DFT results

Formula	Symmetry	Functional	Result
Hf3Co2	C2/m	r²SCAN	plasma frequency 2.25 eV; root mean square (RMS) electron velocity on the Fermi surface 2.23 ×10⁵ m/s; product of electrical resistivity ρ and carrier mean free path λ 23.6 ×10⁻¹⁶ Ω m²; ω_p,min 1.78 eV; maximum plasma frequency 2.54 eV; resistivity scaling figure of merit ρλ for the best axis 19.8 ×10⁻¹⁶ Ω m²
TiRu3P2	#26	r²SCAN	modulus of rigidity 92.3 GPa; elastic modulus (E) 246 GPa; negative ratio of transverse to axial strain 0.33; theoretical density 8.54 g cm⁻³; bulk modulus B 240 GPa; A_U 0.84
HfTaTc2	Fm-3m	r²SCAN	reflectance (λ = 450 nm) 59 %; reflectance (λ = 550 nm) 52 %; reflectance (λ = 633 nm) 46 %; reflectance (λ = 650 nm) 43 %
PbCu2MnCl6	#148	r2SCAN+U	magnetic moment per atom 0.00 μ_B/atom
Ta3W2Cr	Cmmm	r²SCAN	C44 61.3 GPa; C55 74.7 GPa; C66 96.7 GPa
CaMg2Au4Zn	#166	r²SCAN	N(E_F) including spin-orbit coupling 0.29 per eV per atom
Tl4UO5	#87	r²SCAN	modulus of rigidity 19.9 GPa; elastic modulus (E) 51.5 GPa; negative ratio of transverse to axial strain 0.29; theoretical density 9.59 g cm⁻³; bulk modulus B 37.6 GPa; A_U 0.74
Ag2HgGeSe2S2	#42	r2SCAN+rVV10	Pugh's ratio B/G 4.50; longitudinal sound velocity 3.54 km s⁻¹; speed of sound (transverse waves) 1.47 km s⁻¹; average acoustic velocity 1.66 km s⁻¹; Debye temperature 170 K; κ_min 0.43 W/m·K
C15H13FN2O	#5	r2SCAN+rVV10	NN H–N separation 1.01 Å; NN C–H separation 1.08 Å; NN C–O separation 1.24 Å; NN C–N separation 1.28 Å; NN C–F separation 1.35 Å; shortest C–C distance 1.38 Å
BiScMoO6	#163	r²SCAN	bulk modulus B_0 139 GPa
Na2ZnSiTe4	#121	r2SCAN+rVV10	V/N 27.9 A^3/atom
Cr3Ni5	#65	r²SCAN	Bader volume averaged over Cr sites 10.3 Å³; Bader volume averaged over Ni sites 12.0 Å³